r²SCAN+rVV10 gives CsPtNpS₃ (Cmcm, orthorhombic) a charge-current spin polarization Pj of 21 %. r2SCAN meta-GGA predicts that Y3AgAl (Cmcm) has a formation enthalpy of -0.29 eV per atom. r2SCAN meta-GGA gives CaLa3Pt8 (R3m) a smallest platinum–platinum separation d_min of 2.73 angstrom, a La–Pt nearest-neighbor distance of 3.16 angstrom and a Ca–Pt nearest-neighbor distance of 3.18 angstrom. HSE06 hybrid DFT predicts that Ag₆SiF₁₂ (R-3, rhombohedral) has a largest magnitude of the magnetisation integrated over one Ag-centred atomic sphere of 0.22 μ_B. r²SCAN+U gives Ca₃CeV₄O₁₂ (Pm, monoclinic) an ωp of 1.45 eV, a square root of the mean-square Fermi velocity of 2.30 ×10⁵ m/s, a ρλ of 64.0 ×10⁻¹⁶ Ω m², a lowest Drude plasma frequency of 0.05 eV, a maximum plasma frequency of 1.84 eV and a resistivity × MFP along the best axis of 39.6 ×10⁻¹⁶ Ω m². r2SCAN meta-GGA predicts that Ca₂Ni₃Ge (R-3m, rhombohedral) has a resistivity–mean free path product along the worst axis of 17.8 ×10⁻¹⁶ Ω m². r2SCAN meta-GGA predicts that Y₉Mg₃C₂ (P-3m1, trigonal) has a net magnetic moment μ of 0.13 μB/atom. r²SCAN+U predicts that steedeite (NaMn₂H₂Si₃BO₁₁) has a ΔE_hull of 0.0 meV per atom and a mass per unit volume of 3.18 g/cm³. r2SCAN meta-GGA gives PdSc₂NpO₈ (Cmmm, orthorhombic) a Pd–O nearest-neighbor distance of 1.99 angstrom, a Np–O nearest-neighbor distance of 2.02 angstrom and a Sc–O nearest-neighbor distance of 2.02 angstrom. r²SCAN+rVV10 predicts that FePtTe₄ (P2/m, monoclinic) has a zz component of the Fe electric-field-gradient tensor in its principal axis system of 9.11 ×10²¹ V/m² and an iron electric field gradient (EFG) asymmetry parameter of 0.20. r²SCAN shifted to the HSE06 gap gives Na2LiBe2H7 (P-421m) an absorption threshold for vertical transitions at α = 1 μm⁻¹ of 6.45 eV, a theoretical absorption onset relative to the band gap of 0.50 eV, an absorption threshold for vertical transitions at α = 10 μm⁻¹ of 6.55 eV, a coefficient of direct absorption for 589 nm light of 0.00 per μm and a theoretical maximum power conversion efficiency of a 0.5 μm thick solar cell from direct absorption of 0.0 %. r2SCAN meta-GGA gives Cu₃Mo₂O₁₀ (P2₁/c, monoclinic) a net magnetic moment μ of 0.07 μB/atom.